Simulation summary

1. CuGd15O40Si8 in P1: r²SCAN volume 13 Å³/atom
2. Al6C6Ca2Sr in P-31m: r²SCAN net moment 0.0 μB/atom
3. Cu2HgS3SeSn(110) in Cm: r²SCAN surface energy 0.4 J/m2
4. OsSiW in F-43m: r²SCAN volume 17 Å³/atom
5. La3O12Sc5(100) in Ia-3d: r²SCAN (remark: may be polar) surface energy 1.5 J/m2
6. Os2As2TeSe in P21: r2SCAN+rVV10 bulk modulus 160 GPa
7. Al2LiRu in P4/mmm: r²SCAN energy above competing phases 46 meV/atom, states at Fermi level 0.23 per eV per atom
8. AlCdInO4 in P4_122: r²SCAN net moment 0.0 μB/atom
9. Cu3O4Tl(001) in P4/mmm: r2SCAN+U+rVV10 ionization energy 4.8 eV
10. Ag3Se2TaTe2 in Cmm2, interstitial hydrogen: r2SCAN, against HSE06's band edges defect's donor level, below the conduction-band bottom 1.39 eV, defect's acceptor level, above the valence-band top 0.76 eV, defect's deepest level, from the nearer band edge 0.76 eV, formation energy of interstitial H⁺ at the valence-band top 1.52 eV
11. B3LaN in I4/mmm, neutral nitrogen monovacancy, N-rich growth conditions: r²SCAN defect formation energy 2.0 eV
12. Ag2Al2SeTe3 in C2: HSE calculated least direct gap 2.07 eV, calculated band gap with spin-orbit coupling 1.91 eV
13. BrCs3H8S3Se2 in Cm: HSE calculated least direct gap 4.24 eV, calculated band gap with spin-orbit coupling 4.13 eV, density 2.51 g/cm³, energy above competing phases 14 meV/atom
14. Bi30GeIn32Te in P-43m: r2SCAN+rVV10 density 7.02 g/cm³, energy above competing phases 4 meV/atom, cohesive energy 2.67 eV/atom, states at Fermi level 0.01 per eV per atom
15. Ba3Ge4 in Cmcm: r²SCAN shear modulus 19 GPa, Young's modulus 47 GPa
16. AgIrO2 in R-3m: r²SCAN volume 13 Å³/atom